Calculated properties

With r²SCAN+rVV10, we obtain for monoclinic BiPSr3 [P21/c, No. 14] a Bi 6s electron count per atom (filled states) of 1.8, a VBM-referenced center of mass of the occupied Bi 6s partial DOS of -9.75 eV, a Bi 6p electron count per atom (filled states) of 4.9, a VBM-referenced center of mass of the occupied Bi 6p partial DOS of -1.17 eV, a P 3p electron count per atom (filled states) of 4.9 and a VBM-referenced center of mass of the occupied P 3p partial DOS of -1.12 eV.
Calculations on triclinic C8H8NO9Pr [P-1, No. 2] with r²SCAN+rVV10 yield a N 2p electron count per atom (filled states) of 3.7, a VBM-referenced center of mass of the occupied N 2p partial DOS of -6.48 eV, a H 1s electron count per atom (filled states) of 0.5, a VBM-referenced center of mass of the occupied H 1s partial DOS of -6.74 eV, a Pr 5d electron count per atom (filled states) of 1.1 and a VBM-referenced center of mass of the occupied Pr 5d partial DOS of -4.20 eV.
With r²SCAN+rVV10, we obtain for triclinic C32H28N2S4 [P-1, No. 2] a S 3p electron count per atom (filled states) of 4.0 and a VBM-referenced center of mass of the occupied S 3p partial DOS of -2.72 eV.
Calculations on monoclinic La2Rh2Y3 [C2/m, No. 12] with DFT (r2SCAN) yield a Rh 4d electron count per atom (filled states) of 8.4 and a normalized first moment of the occupied Rh 4d projected density of states about E_F of -2.70 eV.
With r²SCAN+rVV10, we obtain for monoclinic Br2CdFIn [P21/m, No. 11] a Br 4p electron count per atom (filled states) of 5.5, a VBM-referenced center of mass of the occupied Br 4p partial DOS of -2.52 eV, a F 2p electron count per atom (filled states) of 5.6 and a VBM-referenced center of mass of the occupied F 2p partial DOS of -4.50 eV.
Calculations on tetragonal InLaY [I4mm, No. 107] with DFT (r2SCAN) yield an In 5s electron count per atom (filled states) of 1.2, a normalized first moment of the occupied In 5s projected density of states about E_F of -5.54 eV, an In 5p electron count per atom (filled states) of 2.2 and a normalized first moment of the occupied In 5p projected density of states about E_F of -1.61 eV.
Calculations on tetragonal CuMg3Pt12 [P4/mmm, No. 123] with DFT (r2SCAN) yield a Pt 5d electron count per atom (filled states) of 9.1, a normalized first moment of the occupied Pt 5d projected density of states about E_F of -3.38 eV, a Cu 3d electron count per atom (filled states) of 9.7 and a normalized first moment of the occupied Cu 3d projected density of states about E_F of -2.42 eV.
With DFT (r2SCAN), we obtain for rhombohedral IrO6Rb4 [R-3c, No. 167] a Rb 4p electron count per atom (filled states) of 5.9, a normalized first moment of the occupied Rb 4p projected density of states about E_F of -10.30 eV, an Ir 5d electron count per atom (filled states) of 5.7, a normalized first moment of the occupied Ir 5d projected density of states about E_F of -6.28 eV, an O 2p electron count per atom (filled states) of 4.9 and a normalized first moment of the occupied O 2p projected density of states about E_F of -2.59 eV.